DFT results

r²SCAN predicts that CoIn5Nd [#123] has an electron occupation of the 5p subshell per indium atom of 2.0 and an EF-referenced center of mass of the occupied In 5p partial DOS of -3.20 eV.

r2SCAN+rVV10 predicts that HgS [#59] has an electron occupation of the 5d subshell per mercury atom of 9.9, a centroid of the occupied Hg 5d PDOS (E_VBM = 0) of -6.63 eV, an electron occupation of the 3p subshell per sulfur atom of 5.0 and a centroid of the occupied S 3p PDOS (E_VBM = 0) of -2.64 eV.

r²SCAN predicts that AgBa2Ga [#123] has an electron occupation of the 5p subshell per barium atom of 6.0, an EF-referenced center of mass of the occupied Ba 5p partial DOS of -14.06 eV, an electron occupation of the 4d subshell per silver atom of 9.9, an EF-referenced center of mass of the occupied Ag 4d partial DOS of -4.74 eV, an electron occupation of the 4s subshell per gallium atom of 1.7 and an EF-referenced center of mass of the occupied Ga 4s partial DOS of -5.55 eV.

r²SCAN gives Ru2ScTa [#51] an electron occupation of the 3d subshell per scandium atom of 1.8, an EF-referenced center of mass of the occupied Sc 3d partial DOS of -2.49 eV, an electron occupation of the 5d subshell per tantalum atom of 3.7, an EF-referenced center of mass of the occupied Ta 5d partial DOS of -3.55 eV, an electron occupation of the 4d subshell per ruthenium atom of 7.4 and an EF-referenced center of mass of the occupied Ru 4d partial DOS of -2.95 eV.

r²SCAN predicts that YPd14Au [P4/mmm] has an electron occupation of the 4d subshell per yttrium atom of 2.0, an EF-referenced center of mass of the occupied Y 4d partial DOS of -3.04 eV, an electron occupation of the 4d subshell per palladium atom of 9.3, an EF-referenced center of mass of the occupied Pd 4d partial DOS of -2.39 eV, an electron occupation of the 5d subshell per gold atom of 9.7 and an EF-referenced center of mass of the occupied Au 5d partial DOS of -4.07 eV.

r2SCAN+rVV10 gives C7H5ON [#2] an electron occupation of the 2p subshell per carbon atom of 2.7, a centroid of the occupied C 2p PDOS (E_VBM = 0) of -4.81 eV, an electron occupation of the 1s subshell per hydrogen atom of 0.6, a centroid of the occupied H 1s PDOS (E_VBM = 0) of -6.06 eV, an electron occupation of the 2p subshell per oxygen atom of 4.7 and a centroid of the occupied O 2p PDOS (E_VBM = 0) of -4.59 eV.

r2SCAN+rVV10 gives Ac3Rb3Se8Th [#166] an electron occupation of the 5f subshell per thorium atom of 0.6, a centroid of the occupied Th 5f PDOS (E_VBM = 0) of -0.42 eV, an electron occupation of the 4p subshell per selenium atom of 4.8 and a centroid of the occupied Se 4p PDOS (E_VBM = 0) of -0.91 eV.

r2SCAN+rVV10 gives C13H11N3O5 [#4] an electron occupation of the 2p subshell per carbon atom of 2.6, a centroid of the occupied C 2p PDOS (E_VBM = 0) of -4.93 eV, an electron occupation of the 1s subshell per hydrogen atom of 0.6, a centroid of the occupied H 1s PDOS (E_VBM = 0) of -5.51 eV, an electron occupation of the 2p subshell per oxygen atom of 4.4 and a centroid of the occupied O 2p PDOS (E_VBM = 0) of -4.13 eV.

r2SCAN+rVV10 predicts that CoSe4Ta [#31] has an electron occupation of the 3d subshell per cobalt atom of 7.7, an EF-referenced center of mass of the occupied Co 3d partial DOS of -2.10 eV, an electron occupation of the 5d subshell per tantalum atom of 3.8, an electron occupation of the 4p subshell per selenium atom of 4.3 and an EF-referenced center of mass of the occupied Se 4p partial DOS of -3.48 eV.

r2SCAN+rVV10 gives Y6Se5 [C2/m] an electron occupation of the 4d subshell per yttrium atom of 2.2, an electron occupation of the 4p subshell per selenium atom of 4.5 and an EF-referenced center of mass of the occupied Se 4p partial DOS of -5.23 eV.

r2SCAN+rVV10 gives Sb5Sr8Te [#82] an electron occupation of the 5p subshell per tellurium atom of 5.3 and an EF-referenced center of mass of the occupied Te 5p partial DOS of -2.44 eV.

r2SCAN+rVV10 gives Y6GaTe3Se2 [C2/m] an electron occupation of the 4d subshell per yttrium atom of 2.1, an EF-referenced center of mass of the occupied Y 4d partial DOS of -3.21 eV, an electron occupation of the 4s subshell per gallium atom of 1.2, an EF-referenced center of mass of the occupied Ga 4s partial DOS of -6.41 eV, an electron occupation of the 4p subshell per gallium atom of 2.6 and an EF-referenced center of mass of the occupied Ga 4p partial DOS of -1.51 eV.

r2SCAN+rVV10 gives Br4H2Ra [#43] an electron occupation of the 1s subshell per hydrogen atom of 0.6, a centroid of the occupied H 1s PDOS (E_VBM = 0) of -5.09 eV, an electron occupation of the 4p subshell per bromine atom of 5.5 and a centroid of the occupied Br 4p PDOS (E_VBM = 0) of -1.47 eV.

r²SCAN predicts that Si2YZr [#38] has an electron occupation of the 4d subshell per yttrium atom of 2.4, an EF-referenced center of mass of the occupied Y 4d partial DOS of -2.32 eV, an electron occupation of the 4d subshell per zirconium atom of 3.1, an EF-referenced center of mass of the occupied Zr 4d partial DOS of -1.91 eV, an electron occupation of the 3p subshell per silicon atom of 2.9 and an EF-referenced center of mass of the occupied Si 3p partial DOS of -3.28 eV.

r²SCAN gives CsNi(CN)2Br [I4/mmm] an electron occupation of the 5p subshell per cesium atom of 6.0, a centroid of the occupied Cs 5p PDOS (E_VBM = 0) of -7.62 eV, an electron occupation of the 3d subshell per nickel atom of 8.5, a centroid of the occupied Ni 3d PDOS (E_VBM = 0) of -2.14 eV, an electron occupation of the 2p subshell per carbon atom of 2.5 and a centroid of the occupied C 2p PDOS (E_VBM = 0) of -4.59 eV.

r2SCAN+rVV10 predicts that C2Cl4N3P [#63] has an electron occupation of the 2p subshell per carbon atom of 1.9, a centroid of the occupied C 2p PDOS (E_VBM = 0) of -5.55 eV, an electron occupation of the 3p subshell per phosphorus atom of 1.6, a centroid of the occupied P 3p PDOS (E_VBM = 0) of -6.15 eV, an electron occupation of the 2p subshell per nitrogen atom of 3.9 and a centroid of the occupied N 2p PDOS (E_VBM = 0) of -3.18 eV.

r²SCAN predicts that GaSc2Te [#63] has an electron occupation of the 3d subshell per scandium atom of 1.8, an EF-referenced center of mass of the occupied Sc 3d partial DOS of -1.92 eV, an electron occupation of the 4s subshell per gallium atom of 1.2, an EF-referenced center of mass of the occupied Ga 4s partial DOS of -6.38 eV, an electron occupation of the 4p subshell per gallium atom of 2.6 and an EF-referenced center of mass of the occupied Ga 4p partial DOS of -2.19 eV.

r²SCAN gives O8P2Rb2Zr [#147] an electron occupation of the 2p subshell per oxygen atom of 5.0 and a centroid of the occupied O 2p PDOS (E_VBM = 0) of -2.37 eV.

r2SCAN+U gives F6TiTl3 [#71] an electron occupation of the 6s subshell per thallium atom of 1.8, a centroid of the occupied Tl 6s PDOS (E_VBM = 0) of -5.26 eV, an electron occupation of the 6p subshell per thallium atom of 0.4, a centroid of the occupied Tl 6p PDOS (E_VBM = 0) of -5.99 eV, an electron occupation of the 3d subshell per titanium atom of 2.0 and a centroid of the occupied Ti 3d PDOS (E_VBM = 0) of -3.65 eV.

r²SCAN gives Co3NiSi8 [#221] an electron occupation of the 3d subshell per cobalt atom of 8.1, an EF-referenced center of mass of the occupied Co 3d partial DOS of -2.36 eV, an electron occupation of the 3d subshell per nickel atom of 8.9, an EF-referenced center of mass of the occupied Ni 3d partial DOS of -3.25 eV, an electron occupation of the 3p subshell per silicon atom of 2.8 and an EF-referenced center of mass of the occupied Si 3p partial DOS of -4.69 eV.

r²SCAN predicts that laurionite-type BrHOPb has an electron occupation of the 1s subshell per hydrogen atom of 0.3, a centroid of the occupied H 1s PDOS (E_VBM = 0) of -5.72 eV, an electron occupation of the 4p subshell per bromine atom of 5.5 and a centroid of the occupied Br 4p PDOS (E_VBM = 0) of -1.19 eV.

r²SCAN predicts that Cu2Mg3Pt [#164] has an electron occupation of the 5d subshell per platinum atom of 9.5, an EF-referenced center of mass of the occupied Pt 5d partial DOS of -3.43 eV, an electron occupation of the 3d subshell per copper atom of 9.9 and an EF-referenced center of mass of the occupied Cu 3d partial DOS of -3.11 eV.

r2SCAN+rVV10 gives CaCl5KTl2 [#36] an electron occupation of the 3p subshell per potassium atom of 6.0, a centroid of the occupied K 3p PDOS (E_VBM = 0) of -12.08 eV, an electron occupation of the 6s subshell per thallium atom of 1.9, a centroid of the occupied Tl 6s PDOS (E_VBM = 0) of -3.17 eV, an electron occupation of the 6p subshell per thallium atom of 0.7 and an electron occupation of the 3p subshell per chlorine atom of 5.6.

r²SCAN predicts that LiO6OsPb2 [#87] has an electron occupation of the 2p subshell per oxygen atom of 4.9 and an EF-referenced center of mass of the occupied O 2p partial DOS of -3.81 eV.

r²SCAN gives CdGeIn2N4 [#121] an electron occupation of the 4d subshell per cadmium atom of 10, a centroid of the occupied Cd 4d PDOS (E_VBM = 0) of -7.34 eV, an electron occupation of the 5s subshell per indium atom of 0.8, a centroid of the occupied In 5s PDOS (E_VBM = 0) of -6.04 eV, an electron occupation of the 5p subshell per indium atom of 1.0 and a centroid of the occupied In 5p PDOS (E_VBM = 0) of -2.93 eV.

r2SCAN+rVV10 gives BaSe4Y2 [#62] an electron occupation of the 5p subshell per barium atom of 6.0, a centroid of the occupied Ba 5p PDOS (E_VBM = 0) of -12.47 eV, an electron occupation of the 4d subshell per yttrium atom of 1.7, an electron occupation of the 4p subshell per selenium atom of 4.9 and a centroid of the occupied Se 4p PDOS (E_VBM = 0) of -1.82 eV.

r2SCAN+rVV10 gives C12H22Cl2MgN10O6 [#2] an electron occupation of the 1s subshell per hydrogen atom of 0.5, a centroid of the occupied H 1s PDOS (E_VBM = 0) of -6.36 eV, an electron occupation of the 3p subshell per chlorine atom of 5.7 and a centroid of the occupied Cl 3p PDOS (E_VBM = 0) of -0.75 eV.

r²SCAN gives Ba3Cu4Ga2 [#12] an electron occupation of the 4p subshell per gallium atom of 3.2 and an EF-referenced center of mass of the occupied Ga 4p partial DOS of -2.11 eV.

r2SCAN+rVV10 gives FrPt2S3 [#166] an electron occupation of the 5d subshell per platinum atom of 8.6, a centroid of the occupied Pt 5d PDOS (E_VBM = 0) of -2.62 eV, an electron occupation of the 3p subshell per sulfur atom of 4.5 and a centroid of the occupied S 3p PDOS (E_VBM = 0) of -3.28 eV.

r²SCAN predicts that ZrNiIrAl [F-43m] has an electron occupation of the 4d subshell per zirconium atom of 3.1, a centroid of the occupied Zr 4d PDOS (E_VBM = 0) of -3.20 eV, an electron occupation of the 3d subshell per nickel atom of 8.8, a centroid of the occupied Ni 3d PDOS (E_VBM = 0) of -2.41 eV, an electron occupation of the 5d subshell per iridium atom of 8.0 and a centroid of the occupied Ir 5d PDOS (E_VBM = 0) of -3.34 eV.

r²SCAN predicts that Ge6Ir7Sc4 [#229] has an electron occupation of the 3d subshell per scandium atom of 1.8, an EF-referenced center of mass of the occupied Sc 3d partial DOS of -2.97 eV, an electron occupation of the 5d subshell per iridium atom of 8.0, an EF-referenced center of mass of the occupied Ir 5d partial DOS of -3.18 eV, an electron occupation of the 4s subshell per germanium atom of 1.4 and an EF-referenced center of mass of the occupied Ge 4s partial DOS of -9.61 eV.

r²SCAN gives Al8Co2Pr [#55] an electron occupation of the 5d subshell per praseodymium atom of 2.5, an EF-referenced center of mass of the occupied Pr 5d partial DOS of -2.92 eV, an electron occupation of the 3d subshell per cobalt atom of 8.1, an EF-referenced center of mass of the occupied Co 3d partial DOS of -2.17 eV, an electron occupation of the 3p subshell per aluminum atom of 2.1 and an EF-referenced center of mass of the occupied Al 3p partial DOS of -3.99 eV.